First-principles data

When gaseous Cl2O⁻ (doublet, much stretched, anion of: dichlorine monoxide) is calculated with ωB97X-D3(BJ), the shortest O-Cl distance is 1.636 Å and the Cl-O-Cl angle is 109 degrees.